{"compound": "amorphous phase of InGaZnO₄ (270 K/ps quench)", "system": "H atom (neighbours Ga at 1.80 Å (which has 4 O), Zn at 1.80 Å (4 O), Zn at 1.97 Å (4 O); nearest O at 2.39 and 2.40 Å) at interstitial H (charge -1; as H on metal; nearest metals Ga at 1.8 Å, Zn at 1.8 Å, Zn at 2.0 Å, Ga at 2.7 Å and In at 3.5 Å)", "method": "DFT-r2SCAN", "remark": "such values missed their lab check, which had only other elements; a learned potential made the glass; usually not the lowest form at this charge", "quadrupole coupling C_Q of ²H [MHz]": 0.046, "field-gradient asymmetry η": 0.57}
{"compound": "ZnS (wurtzite), Mg content 8.33% of cation sites", "system": "fully relaxed, single Zn₄₄Mg₄S₄₈ SQS, single domain", "method": "DFT-r2SCAN", "remark": "not checked against measurements", "piezoelectric constant d33 [pm/V]": 2.3, "piezoelectric constant d31 [pm/V]": -1.5, "piezoelectric constant d15 [pm/V]": -4.2, "piezoelectric constant d33,f of a clamped film (along c) [pm/V]": 1.44}
{"compound": "amorphous-phase GeS₂", "system": "reaction Ge-S + HF → Ge-F + H-S of one molecule with one Ge-S bond, one bond selected for low E_TS, r = 2.25 Å, CN(attacked Ge) = 4 S, CN(leaving S) = 2 Ge, θ(Ge–S–Ge) = 104°", "method": "PBE0-D3(BJ) on r2SCAN+rVV10 geometries", "remark": "barely checked against measurements; a learned potential made the glass; other bonds change too; probably about 0.2 eV too low, to judge by coupled cluster on molecules; the highest of 2 saddles; a higher saddle may lie on the way", "activation barrier (from the molecule's lowest state beside the bond) [eV]": 0.11}
{"compound": "reaction Al(CH3)2(Cp)* → Al(CH3)2* + (Cp)* on Al/Ni-terminated NiAl(110)", "method": "RPBE//rev-vdW-DF2", "remark": "no saddle was found on the path", "energy of the proposed path's top relative to the gas-phase reactant [eV]": 0.47}
{"compound": "B3 AlAs", "system": "C atom occupying an Al lattice site, -1 charge state, 1 × 10²⁰ defects per cm³, excluding phonon scattering by free carriers", "method": "HSE06 (partly with r2SCAN force constants) + T-matrix and Boltzmann transport", "remark": "the same calculation in r2SCAN missed its lab check on dopants that give free carriers; the defect's scattering is probably a little low; from a small supercell, whose images affect the defect strongly; the force constants are rough", "lattice thermal conductivity at 200 K [W/(m K)]": 54.9, "lattice thermal conductivity at 400 K [W/(m K)]": 33.3, "lattice thermal conductivity at 600 K [W/(m K)]": 24.0}
{"compound": "H-covered Si(001)-2×1", "system": "reaction PH3(g) + H* → PH2* + H2(g) (exchange with a surface group; the two bonds swap partners) at a surface Ge atom next to Si, periodic surface cell, 2.36 nm²", "method": "r2SCAN+rVV10", "zero-point correction to the activation barrier (from the adsorbed state) [eV]": -0.09, "zero-point correction to the transition-state energy (relative to the separated reactants) [eV]": -0.04, "zero-point correction to the adsorption energy before reaction [eV]": 0.05, "zero-point correction to the reaction energy (from the separated reactants to the separated products) [eV]": -0.10}
{"compound": "the reaction Ta(N(CH3)2)4* → Ta(N(CH3)2)3* + N(CH3)2* on Al-terminated Al3Ta(110)", "method": "harmonic transition-state theory on r2SCAN+rVV10//rev-vdW-DF2", "remark": "the same calculation in rev-vdW-DF2 missed its lab check on barriers; the barrier may be too low, as DFT didn't follow the whole path", "log10 of the forward rate constant in s⁻¹ (200 °C)": 6.5, "log10 of the forward rate constant in s⁻¹ (300 °C)": 7.7, "log10 of the forward rate constant in s⁻¹ (400 °C)": 8.5, "log10 of the backward rate constant in s⁻¹ (300 °C, per site at unit coverages)": -2.8}
{"compound": "Rh/Ta(110) (single adatom)", "system": "without surface reaction", "method": "DFT-PBEsol", "remark": "the same calculation in r2SCAN+rVV10 missed its lab check", "binding energy against the free atom (positive if bound) [eV]": 7.41}
{"compound": "Sb_6 cluster on α-cristobalite SiO₂(101) functionalized with F at 4.9 per nm²", "system": "without surface reaction", "method": "DFT-PBEsol", "remark": "the same calculation in r2SCAN+rVV10 missed its lab check; the flat form isn't level", "energy of the heaped or upright form less the flat-lying form [eV]": -2.00}
{"compound": "gas-phase ion-pair formation e⁻ + BMe2(PH3) → BMe2⁻ + PH3⁺ + e⁻", "method": "PBE0-D3(BJ)//ωB97X-D3(BJ)", "remark": "not checked against measurements", "thermochemical threshold energy at 0 K [eV]": 10.90}
{"compound": "aqueous equilibrium C6H5O7³⁻ ⇌ C6H4O7⁴⁻ + H⁺", "system": "ligand, in any protonation state: citrate", "method": "ωB97M-V/SMD//B3LYP-D4 with 12 explicit outer waters", "remark": "the method's mean absolute error on like measurements is 1.1 log units", "pKa at 25 °C": 19.9, "standard Gibbs energy of reaction at 25 °C [kJ/mol]": 113.5}
{"compound": "gas-phase dissociative electron attachment e⁻ + SiH3Ph → SiH3 + Ph⁻", "method": "B2GP-PLYP-D3(BJ)//ωB97X-D3(BJ)", "remark": "not checked against measurements", "thermochemical threshold energy at 0 K [eV]": 3.11}
{"compound": "H₂O adsorbed on the Mo(321) surface", "method": "rev-vdW-DF2", "zero-point energy change on adsorption [eV]": 0.07, "net Bader charge on the adsorbate [e]": -0.04, "work function change on adsorption (one adsorbate per 1.11 nm²) [eV]": -0.23, "highest harmonic wavenumber of the adsorbate [cm-1]": 3586}
{"compound": "Sr₂TiO₄:Zr (Ruddlesden-Popper structure, 2 Zr in place of Ti per 4 f.u.)", "system": "lowest arrangement found, stress-free, space group P21/c, the ideal Ruddlesden-Popper cell's axes a ≤ b, single domain at 0 K and fixed strain", "method": "DFT-PBEsol", "remark": "the same calculation in r2SCAN+rVV10 missed its lab check", "mean static permittivity": 33.9, "static permittivity along a": 41.6, "static permittivity along b": 41.6, "static permittivity along c": 18.6}
{"compound": "Hf₀.₅Zr₀.₅O₂ (Pca2₁) doped with Si at 6.25% of the cation sublattice", "system": "(111) film, -1% biaxial strain, Hf₁₅Zr₁₅Si₂O₆₄ SQS cell, homogeneous polarization switching via Pbcm with O crossing the cation planes", "method": "DFT-r2SCAN", "remark": "not checked against measurements", "switching barrier [meV per formula unit]": 188.3, "energy of the reversed state relative to the start, with the dopants left in place [meV per formula unit]": -3.7, "spontaneous polarization (half the charge switched along c) [μC/cm²]": 82.6}
{"compound": "gas-phase reaction Ru(PF3)5 → Ru(PF3)4 + PF3", "method": "a collision-limit estimate on CCSD(T)//PBE0-D3(BJ)", "remark": "not checked against measurements", "log10 of an upper bound on the high-pressure rate constant in s⁻¹ (200 °C)": 0.1, "log10 of an upper bound on the high-pressure rate constant in s⁻¹ (300 °C)": 3.5, "log10 of an upper bound on the high-pressure rate constant in s⁻¹ (400 °C)": 6.0}